First-principles data

We ran r2SCAN+rVV10 on C15H9Br3N2O2 (P1) and found that its electron effective mass me* (3° off the b-axis) is 16 m0, its electron mass 5° off the [10−1] direction is 33 m0 and its electron mass 11° off the [1−11] direction is 42 m0.
When Sr2MgGa7 (P-4m2) is calculated with DFT (r2SCAN), the formation enthalpy is -0.5 eV/atom.
When SrHfTe3 (C2/m) is calculated with r2SCAN+rVV10, the modulus of rigidity is 17.3 GPa, the Young's modulus is 42.8 GPa, the Poisson's ratio ν is 0.24, the mass density is 5.92 g/cm³, the bulk modulus under hydrostatic loading is 25.3 GPa and the universal elastic anisotropy index is 0.97.
We ran r2SCAN+U+rVV10 on FeCl6 (P-1) and found that its volume is 25 A^3/atom.
We ran DFT (r2SCAN) on MgCuGa2 (Cmcm) and found that its unscreened free-electron (Drude) plasma energy is 6.32 eV, its unscreened plasma energy (minimum over polarisation directions) is 5.80 eV, its energy of the lowest plasmon mode is 14.29 eV, its −ε1/ε2 at 633 nm is 0.15, its solar absorptance αs (opaque) is 31 % and its daylight transmittance of a 10 nm film is 11 %.
We ran DFT (r2SCAN) on PrRhSi2 (Cmcm) and found that its interband part of Im ε(ω) at a photon energy of 3 eV is 11 and its interband part of Im ε(ω) at a photon energy of 5 eV is 8.4.
When La4CoAu (C2/c) is calculated with DFT (r2SCAN), the shortest La–Co bond length is 2.56 Å and the shortest La–Au bond length is 3.13 Å.
When Sr2InNpO6 (P2_1/c) is calculated with r2SCAN+U, the n(Np 5f) per atom summed over filled states is 3.6, the occupied Np 5f band center relative to the valence band maximum is -1.77 eV, the n(O 2p) per atom summed over filled states is 4.9 and the occupied O 2p band center relative to the valence band maximum is -3.01 eV.